Crystal, Symmetry, Case, Method, Result
rhombohedral BaTiO3, -, -, the Bethe-Salpeter equation (on r2SCAN's bands), Bethe-Salpeter binding energy E_b of the first singlet exciton 0.539 eV; splitting between the lowest singlet and the lowest bright exciton 59 meV; energy of the first non-dark singlet exciton relative to the lowest singlet 8 meV; total oscillator strength density of the lowest-lying bright exciton 1.56 per nm³; polarization-maximized oscillator strength of the lowest bright excitonic transition 2.3 per nm³; energy of the lowest singlet exciton relative to the lowest triplet 206.4 meV
Ag2HgSiSe2S2, "C2, monoclinic", -, DFT (r2SCAN), density ρ 5.79 g/cm^3; formation energy ΔE_cp relative to the most competing phases 37 meV per atom; E_coh 3.10 eV atom⁻¹
MgBeS2, "I-42d, tetragonal", -, hybrid DFT (HSE06), E_f -1.33 eV atom⁻¹
Pd6Si, "Cmcm, orthorhombic", (110) facet, DFT (r2SCAN), work function Φ 4.74 eV
Tb7RhBr12, "R-3, rhombohedral", -, hybrid DFT (HSE06), density ρ 5.42 g/cm^3; formation energy ΔE_cp relative to the most competing phases 2 meV per atom
La2NiN3, Immm, (101) surface, DFT (r2SCAN), E_surf 1.17 J/m2
CsH2PO3, "P2_1/c, monoclinic", (11-1) facet, DFT (r2SCAN), E_surf 0.16 J/m2
Li2CuSb, "F-43m, cubic", -, an optimally tuned hybrid (PBE-based), tuned fraction of short-range exact exchange 22.6 %; second central moment of the Wannier function used in the tuning procedure 4.29 Å²
ZnBeO2, "Pna2_1, orthorhombic", carriers: electrons, "PBEsol, with the gap widened to HSE06's", high-frequency dielectric constant with the band gap corrected to the HSE06 value 3.4; ε_static (E_g widened to the HSE06 value) 8.5
Zr3BiTe, "P2_1/m, monoclinic", -, "Meep, on r2SCAN+rVV10", wire-grid polarisation extinction ratio for 193 nm light 20.9 dB; 193 nm transmittance as a wire-grid polarizer 31 %
Ti5CuSb3, "P6_3/mcm, hexagonal", (0001) facet, DFT (r2SCAN), E_surf 1.43 J/m2
CdTeI, C2/m, -, hybrid DFT (HSE06), theoretical bandgap energy 1.82 eV
Y3InS6, "R3, rhombohedral", -, DFT (r2SCAN), magnetic moment 0.00 μB/atom
CaSi2O5, "Pbam, orthorhombic", -, DFT (r2SCAN), density ρ 3.84 g/cm^3; formation energy ΔE_cp relative to the most competing phases 141 meV per atom; E_coh 6.24 eV atom⁻¹
SiS2, "P2_1/c, monoclinic", -, ensemble Monte Carlo (on r2SCAN's valleys corrected by HSE06), electron drift velocity at 100 kV/cm 0.86 10⁷ cm/s
KBaGdWO6, F-43m, (100) surface, DFT (r2SCAN), E_surf 1.08 J/m2
ErNi2Si2, "I4/mmm, tetragonal", -, "r2SCAN, with independent particles", thin-film extinction coefficient (k) at λ = 365 nm 1.96; real part of the film's complex refractive index at 365 nm 2.49
BeZnSn2As4, I-4, -, DFT (r2SCAN), "BTE-calculated LTC along the a axis at 300 K using r2SCAN 19.27 W/m·K; BTE-calculated b-direction phonon thermal conductivity κ_ph at 300 K in r2SCAN 19.27 W/m·K; κ_L,c(300 K) from DFT (r2SCAN) + phonon BTE 16.63 W/m·K; cutoff MFP giving half of the total lattice thermal conductivity at 300 K by the BTE with the r2SCAN meta-GGA 211.3 nm; isotopically pure average lattice thermal conductivity at 300 K (r2SCAN, BTE) 19.46 W/m·K; proportion of heat-carrying phonon scattering due to four-phonon interactions in an r2SCAN BTE calculation at 300 K 10.1 %"
Zr5Ga2C3, R-3m, -, DFT (r2SCAN), magnetic moment 0.00 μB/atom
Co5Si2B, "I4/mcm, tetragonal", -, DFT (r2SCAN), photon-energy span of the hyperbolic band 0.00 eV; chroma C* 1; CIE L* 75; CIELAB a* 1; b* (yellowness/blueness) 1; smallest principal plasma frequency ħω_p 2.07 eV
wurtzite-derived Zn2PN3, -, -, hybrid DFT (HSE06), E_f -0.47 eV atom⁻¹
Y2Cu2Se, "R-3m, rhombohedral", -, r2SCAN+D4, E_f -0.94 eV atom⁻¹
La4GeAsTe2, "P2/m, monoclinic", -, DFT (r2SCAN), "smallest principal plasma frequency ħω_p 2.87 eV; principal plasma energy ratio ħω_p,mid/ħω_p,max 0.99; flat-surface solar absorptance 67 %; daylight transmittance at a film thickness of 10 nm 51 %; −ε′/ε″ (633 nm) 0.00; reflectance R at λ = 633 nm 27 %"
Mg2GeO4, Fd-3m, -, hybrid DFT (HSE06), E_f -2.42 eV atom⁻¹
spherocobaltite (CoCO3), -, -, r2SCAN+DMFT at 600 K with no U on the anions, photon energy at which an insulator's DMFT absorption coefficient reaches 5 μm⁻¹ 5.1 eV; solar-weighted absorptance of the 200-nm-thick insulator film from dynamical mean-field theory 0.00 %; optical absorption coefficient α at λ = 633 nm (DMFT) 0.0 per μm; reflectance at a wavelength of 633 nm from dynamical mean-field theory 8 %; theoretical paramagnetic-state gap in the dynamical mean-field theory calculation of optical properties 3.7 eV
TaSbO5, "Cc, monoclinic", -, r2SCAN+rVV10, G-modulus 87 GPa; Young's modulus 219 GPa
Ca3Al2P4, C2/c, -, Boltzmann equation in r2SCAN+rVV10, "Wigner coherence term as a fraction of the total lattice thermal conductivity at 300 K (r2SCAN, Boltzmann transport) 10.71 %; ratio of maximum to minimum directional lattice thermal conductivity at 300 K from the Boltzmann transport equation with the r2SCAN functional 1.40; lowest principal lattice thermal conductivity at 300 K from the phonon Boltzmann equation with r2SCAN force constants 2.56 W/m·K; mean ratio of phonon line width to phonon frequency at 300 K (DFT-BTE, r2SCAN) 1.62 %; direction-averaged lattice contribution to the thermal conductivity at 300 K from Boltzmann transport theory at the r2SCAN level 3.13 W/m·K"
MnSn2O6, Pbcn, -, r2SCAN+U, density ρ 6.57 g/cm^3; formation energy ΔE_cp relative to the most competing phases 43 meV per atom
PrAu2In4, "Pnma, orthorhombic", (100) facet, DFT (r2SCAN), work function Φ 4.15 eV
HfNi2Al5, "I4/mmm, tetragonal", -, "the Boltzmann equation for a metal (on r2SCAN's electron-phonon coupling, with PBEsol's spin-orbit correction)", "conduction-electron mean free path at 300 K calculated with r2SCAN plus any correction for spin-orbit interaction 13.9 nm; ρ_ph(300 K) from r2SCAN with any SOC correction 13.15 uOhm cm; 300 K resistivity of 8-nm-wide square nanowires from r2SCAN, corrected for spin-orbit interaction where applicable 25.0 uOhm cm; τ_Drude(300 K) 20.4 fs; resistivity along the most resistive direction divided by that along the least resistive (r²SCAN, any spin-orbit correction included) 2.43; r2SCAN electron-phonon resistivity at 300 K in the lowest-resistivity direction, including any SOC correction 10.57 uOhm cm"
Cd4Te3Se, Pmm2, -, DFT (r2SCAN), density ρ 5.64 g/cm^3; formation energy ΔE_cp relative to the most competing phases 8 meV per atom; E_coh 2.31 eV atom⁻¹
Ho3Pd4Ge4, "Immm, orthorhombic", -, DFT (r2SCAN), density ρ 9.95 g/cm^3; formation energy ΔE_cp relative to the most competing phases -8 meV per atom; Fermi-level density of states 0.57 per eV per atom